Computed values

InP (F-43m) with Al on 6.25% of the In sites (1.2×10²¹ cm⁻³) (periodic array of neutral dopants, at the undoped r2SCAN+rVV10 lattice, no spin-orbit coupling) was studied in TASK on r2SCAN geometries (remark: not checked against measurements), where its number of free carriers per dopant atom in the host bands equals 0.00.

Sb_Si in C54-TiSi2(131) (Si/Ti termination, site depth 2.8 Å) (axes a < b < c) was studied in BEEF-vdW on rescaled rev-vdW-DF2 geometries (remark: the same calculation in rev-vdW-DF2 missed its lab check on pure metals), where its substitutional impurity formation energy (μ_Sb set by gaseous SbH3 minus 3/2 H2, μ_Si by bulk solid Si) equals -0.05 eV and its seg. energy (ref. like site at depth 4.6 Å, negative favors this site) equals 0.08 eV.

An O atom (bonded to 2 Ga and 1 Zn; 2.98 Å from the defect) at interstitial H (charge -1; as a hydroxyl; nearest metals Ga at 2.4 Å, Ga at 2.5 Å, Ga at 2.6 Å, Ga at 3.1 Å and Ga at 3.2 Å) in Ga-Zn-O in the amorphous phase (Ga:Zn at. ratio 5:1) was studied in DFT-r2SCAN (remark: not checked against measurements; a learned potential made the glass; metals trap two of the electrons; includes a lasting rearrangement of the glass; without the cell's charged background, about 0.2 eV higher per unit of positive charge; with the core hole its sign may differ), where its initial-state ΔBE(O 1s) vs. the O mean in the defect-free film equals -0.20 eV and its defect-induced initial-state shift in the O 1s binding energy of the same atom equals -0.09 eV.

The reaction O-H* + Sn(dmamp)2 → O-Sn(dmamp)* + Hdmamp (first ligand exchange; dmamp = 1-dimethylamino-2-methyl-2-propoxo) on hydroxylated rutile-SnO2(110) carrying 4.7 terminal OH nm⁻² and 4.7 bridging OH nm⁻² (1.29 nm² cell) was studied in r2SCAN+rVV10 (remark: this method missed its lab check on barriers; a lower path may exist; crowded by its periodic images; sensitive to the slab's thickness), where its Ea (relative to the adsorbed state) equals 0.62 eV, its apparent barrier referenced to separated reactants equals -0.69 eV, its backward barrier from the adsorbed products equals 0.15 eV and its overall reaction barrier, maximum energy rise from any state to a subsequent state, including product desorption equals 0.62 eV.

Within DFT-r2SCAN, an In atom (bonded to 6 O; 3.82 Å from the defect) at an O vacancy holding two H (charge +2; as one H on metal and a hydroxyl; the missing O was bonded to 1 In, 2 Ga and 1 Zn; nearest metals Ga at 1.8 Å, Ga at 2.3 Å, In at 2.4 Å, Zn at 2.8 Å and Ga at 3.4 Å) in amorphous indium gallium zinc oxide with an atomic ratio of In:Ga:Zn = 2:3:1 (remark: such values missed their lab check, which had only other elements; a learned potential made the glass) is found to have a nuclear quadrupole interaction constant C_Q(¹¹⁵In) of 216 MHz and a η (EFG) of 0.82.

A Ga atom (bonded to 1 O at 1.83 Å and 2 As at 2.40 to 2.49 Å; 0.0 Å from the defect's centre; 0.8 Å into the In0.5Ga0.5As from the interface) at a Ga dangling bond (backed by two As and one O) (charge +1; 0.8 Å into the In0.5Ga0.5As from the interface) in a stack of Al2O3/cation-terminated In0.5Ga0.5As(001) was studied in DFT-HSE06 (remark: one small model of the interface; the alloy is an ordered stand-in), where its IAO partial charge on Ga in the ground state equals 0.63 e.

Within r2SCAN+rVV10, the reaction O-H* + Sn(iPr)(NMe2)3 → O-Sn(iPr)(NMe2)2* + HNMe2 (first ligand exchange) on (101) surface of α-cristobalite SiO2 with 4.9 Q³ silanols per nm² (1.63 nm² cell) (remark: not checked against measurements; other bonds change too) is found to have a net energy change from isolated reactants to isolated products of -1.52 eV, an energy change on going from infinitely separated reactants to surface-bound products, before any desorb of -2.17 eV and an E_des of the gas-phase product of 0.65 eV.

Within optB88-vdW on rev-vdW-DF2 geometries, an ordered monolayer of the carboxylic acid C9H18O2 (R-COOH → RCOO* + H*, R = octyl, H* on a surface anion) on clean (1-102) facet of α-phase Al2O3 (remark: not checked against measurements; a small difference, which magnifies errors) is found to have an energy change per molecule added on taking the packing density from 2.74 to 4.11 per nm² (negative if energy is released) of -4.3 eV.

Within optB86b-vdW on r2SCAN geometries, Ta diffusion via vacancies in hexagonal molybdenum monophosphide [P-6m2] (on Mo's site, paired with a vacancy of Mo) (remark: not checked against measurements; a structure wasn't relaxed in its final electronic state) is found to have an impurity–vacancy binding energy (positive if attractive) of 0.08 eV.

Within harmonic transition-state theory on RPBE//rev-vdW-DF2, the reaction Ti(CH3)Cl3* → Ti(CH2)Cl3* + H* on Al-terminated γ-TiAl(110) precovered with 3.7 CH3CH(CH2)CH3 per nm² (1.37 nm² cell) (remark: the layer rearranges into a higher form than its reference, and a lower one may exist; the barrier may be too high, as the path starts above the reactants' lowest state; the surface itself rearranges; may include a further rebuilding of the surface; may be too fast, as any rise to the separated fragments isn't counted; the reactant is unbound in this method, so this means little) is found to have a base-10 logarithm of the forward reaction rate constant in s⁻¹ at 200 °C of 9.7, a base-10 logarithm of the forward reaction rate constant in s⁻¹ at 300 °C of 10.3 and a base-10 logarithm of the forward reaction rate constant in s⁻¹ at 400 °C of 10.8.

Within DFT-HSE06, near-interface Ga_As in an Al2O3/GaAs(001) stack with an As-terminated GaAs surface (3.4 Å into the GaAs from interface 2, the lower As-terminated (001) face of GaAs against Al2O3, at a site bonded to 4 Ga) (remark: one site in one model) is found to have a net spin moment, q = 0 of 0.00 μ_B, a shortest bond length of the Ga atom, to Ga, charge state 0 of 2.443 Å and an IAO charge of the Ga atom, charge state 0 of -0.12 e.

Rh impurity in cubic cobalt disilicide [Fm-3m] (rich limits set by the pure elements or spontaneous vacancies, ignoring other compounds) was studied in DFT-r2SCAN (remark: not checked against measurements), where its equilibrium Ea for interstitial diffusion from the ground-state site, Co-rich equals 2.64 eV and its equilibrium Ea for interstitial diffusion from the ground-state site, Si-rich equals 3.27 eV.

Within RPBE//rev-vdW-DF2, adsorbed CH3CHI on Ru(0001) with preadsorbed O at 9.8 atoms/nm² (1.02 nm² cell) (remark: the same calculation in rev-vdW-DF2 missed its lab check on clean surfaces) is found to have an E_f [CH4(g)/HI(g)/H2(g) reference] of 2.45 eV and a coverage-induced change in adsorption energy from the clean surface (positive if weaker) of -0.88 eV.

A complex of Ca replacing Ga and P replacing N (Ca(Ga)–P(N)) in gallium mononitride (net spin 0 μB at charge +1 and 1 μB at charge 0, in a metastable form at charge +1) was studied in r2SCAN + one-dimensional multiphonon theory with HSE06 coupling (remark: it has rearranged away from the named sites; one vibration describes it poorly; from an extrapolated curve; other routes probably dominate; such values missed their lab check badly, and real capture can be far faster), where its σn (direct multiphonon, 300 K, q = +1) equals 2.8e-16 cm².

Within r2SCAN+rVV10//rev-vdW-DF2, CH3C(O)2CHC(CH2)O on Rh(100) (remark: the same calculation in rev-vdW-DF2 missed its lab check) is found to have an E_f [CH4(g)/H2O(g)/H2(g) reference] of 4.76 eV.

An N atom (bonded to 1 H at 1.01 Å and 2 Si at 1.72 to 1.73 Å; bonded to the added H; 0.4 Å into the amorphous Si3N4 from the interface) at interstitial H (charge 0; spin moment 1 μB; 0.3 Å into the Si from the interface) in a stack of Si3N4 film on the Si(001) substrate was studied in r2SCAN ΔSCF on HSE06 geometries (remark: atoms' shifts narrowly missed their lab check; one small model of the interface; the mean of any spin-split line; the H stays a proton, with its electrons on the stack's own atoms), where its ΔEB(N 1s) referenced to the average line position inside the a-Si3N4 layer without the defect equals -0.20 eV.

Within rev-vdW-DF2//r2SCAN+rVV10, WCl5/bixbyite-In2O3(111) (clean surface) (coverage 0.56 per nm², reacted: split into WCl4 (on In and O) and Cl (on In), 1 W-Cl bond opened) (remark: not checked against measurements; other products may be lower) is found to have a reactive adsorption energy E_ads vs. gas-phase adsorbate (more negative = stronger binding) of -2.87 eV.

Within DFT-r2SCAN, an O atom (bonded to 3 Ga at 1.82 to 1.97 Å) in amorphous-phase Ga2O3 (defect-free, quenched sample 8) (remark: such values missed their lab check; a learned potential made the glass) is found to have an electric quadrupole coupling constant C_Q of the O-17 nucleus of 5.69 MHz and a η (EFG) of 0.66.

An O atom (bonded to 4 In; 3.38 Å from the defect) at interstitial H (charge +1; as a hydroxyl; nearest metals Ga at 2.5 Å, In at 2.5 Å, In at 2.6 Å, In at 2.6 Å and In at 3.1 Å) in amorphous In-Ga oxide (In:Ga = 3:1) was studied in HSE06 on r2SCAN geometries (remark: such values missed their lab check; a learned potential made the glass), where its electric quadrupole coupling constant C_Q of the O-17 nucleus equals 2.68 MHz.

The reaction 1/2 N2(g) → N(surface) on N-covered Si(100) at 3.4 N atoms/nm², starting from the clean p(2×2) buckled-dimer surface (1.18 nm² cell) was studied in RPBE//r2SCAN+rVV10 (remark: r2SCAN+rVV10 missed its lab check on metals; a rebuilt layer, which a real surface needn't reach), where its average reaction energy from zero to this coverage equals -0.84 eV and its mean ΔE_rxn from 1.7 nm⁻² up to this coverage equals -0.98 eV.

Within DFT-PBEsol, the (4 3 -1) facet of tungsten silicide (C11b structure, unreconstructed, vicinal to (110), second lowest-energy edge termination in PBEsol at midway chemical potentials, whose least coordinated atom is Si with 5 neighbours, with 1 more Si atom per period than the crystal and its terraces would have) (remark: not checked against measurements) is found to have a workfunction of 4.7 eV.

Within r2SCAN with a full core hole, an O atom (neighbours Zn at 1.88 Å (which has 4 O), Zn at 1.93 Å (4 O), In at 2.07 Å (5 O); 3.32 Å from the defect) at an O vacancy (charge 0; the missing O was bonded to 3 In; nearest metals In at 1.8 Å, In at 1.9 Å, In at 2.3 Å, Zn at 3.1 Å and Zn at 3.2 Å) in amorphous In-Zn oxide (In:Zn = 1:5) (1 eV broadening, energy scale calibrated to ZnO's measured peak) (remark: not checked against measurements; a learned potential made the glass) is found to have an O K-edge σ_abs at peak 1 of 5 of 0.45 Mb, a X-ray absorption cross-section σ at the 2nd of 5 O K-edge peaks of 0.81 Mb, an O K-edge XANES peak cross-section (peak 3 of 5) of 0.71 Mb, an O K-edge XAS intensity at the top of peak 4 of 5 (as a cross section) of 0.59 Mb and an O K-edge XAS intensity at the top of peak 5 of 5 (as a cross section) of 0.46 Mb.

Within PBEsol ΔSCF on r2SCAN+rVV10 geometries, a surface Co atom (bonded to 9 Co, and to Cl and Mo of the adsorbate; 0.1 Å above the adsorbate-free surface's top heavy atom; one of 2 alike) beside the adsorbed product of the step MoCl3* → MoCl2* + Cl* (earlier: MoCl5 dissociates at its bond to Cl, then the fragment gives Cl to the face) on clean Co(0001) surface (coverage 1.19 per nm²) (remark: its lab check passed, but had no case like this; the product may have lower forms; about the mean of a spin-split line) is found to have a Co 2p3/2 relative binding energy (substrate line set to zero) of -0.16 eV.

Within PBEsol ΔSCF on r2SCAN+rVV10 geometries, an N atom (bonded to 3 H, and to Ga of the surface) of intact adsorbed NH3 on bare GaAs(110) (coverage 0.74 per nm²) (remark: not checked against measurements) is found to have a ΔBE(N 1s) vs. gas-phase NH3 (reference N bonded to 3 H) of -0.26 eV.

gaseous Ti(OMe)4(OMe2) (name: (dimethyl ether)tetramethoxotitanium) was studied in binary-encounter-Bethe (BEB) theory on G0W0 levels//ωB97X-D3(BJ) (remark: not checked against measurements), where its total electron ionization cross section at 70 eV equals 32.2 Å², its total electron ionization cross section at 100 eV equals 32.0 Å², its total electron ionization cross section at 200 eV equals 26.2 Å², its total electron ionization cross section at 500 eV equals 15.8 Å² and its total electron ionization cross section at 1000 eV equals 9.68 Å².

An O atom (neighbours Ga at 1.82 Å (which has 4 O), Ga at 1.86 Å (5 O), Ga at 2.10 Å (5 O); 2.21 Å from the defect) at an O vacancy (charge +2; the missing O was bonded to 3 Ga; nearest metals Ga at 2.0 Å, Ga at 2.0 Å, Ga at 2.3 Å, Ga at 2.8 Å and Ga at 3.0 Å) in In-Ga-O in the amorphous phase (In:Ga at. ratio 1:5) was studied in DFT-r2SCAN (remark: such values missed their lab check; a learned potential made the glass), where its electric quadrupole coupling constant C_Q of the O-17 nucleus equals 5.39 MHz and its η (EFG) equals 0.56.

Within RPBE//rev-vdW-DF2, the surface reaction NiCl2* + Si* ⟶ NiCl* + SiCl* over Si-terminated NiSi2(111) with 15.6 nm⁻² of preadsorbed Si (1.15 nm² cell) (remark: an adsorbed state may be short-lived; the surface itself rearranges; a lower path, on which other bonds change too, may exist; the path may rise further; only an estimate, as no saddle converged) is found to have an activation energy of the reverse reaction from the separately adsorbed products of 1.20 eV.

A vacancy of Ge next to interstitial F in diamond-cubic Ge [Fd-3m] (at the measured lattice, charge -1, spin 1, about Cs symmetry, nucleus: Ge with 3 Ge at 2.45 to 2.50 Å and 1 F at 2.74 Å, with the most spin, mean of 2 alike) was studied in r2SCAN on HSE06 geometries (remark: the ground state is unsure; probably depends on the cell's size), where its atomic spin population (Voronoi partitioning) equals 0.305 electrons.

Nb replacing Ga (Nb(Ga)) in luzonite Ga0.75Al0.25As (an ordered alloy) was studied in DFT-HSE06, where its emission FWHM at 300 K for electron capture in charge state +1 equals 0.20 eV.

the gas-phase dissociative electron attachment e⁻ + RhCp(PH3) → Rh(PH3)⁻ + Cp was studied in CCSD(T)//ωB97X-D3(BJ) (remark: not checked against measurements; a ground state's spin is unsure), where its 0 K thermochemical threshold energy equals 2.71 eV.

the reaction NiCp(NO)* → Ni(cyclo[CCHCHCHCH])(NO)* + H* on Al-terminated NiAl(100) was studied in optB88-vdW//rev-vdW-DF2 (remark: the same calculation in rev-vdW-DF2 missed its lab check; it probably has a faster way to split), where its Ea,app (from the gas-phase reactant) equals -2.84 eV.

H interstitial in 3:1:2 (In:Hf:Zn) amorphous In-Hf-Zn oxide (145-atom sample no. 2) was studied in DD-PBE0 (remark: a learned potential made the glass; not checked against measurements), where its (+1/-1) transition level below the conduction band minimum (most stable site for each charge state, hydride only for charge -1) equals -0.39 eV and its E_CBM − ε(+1/-1), each charge state in its own ground-state site equals -0.34 eV.